Simulation summary

tetragonal ordered Cd0.8Zn0.2Se (space group I-4m2) by rSCAN => electron effective mass 0.10 electron masses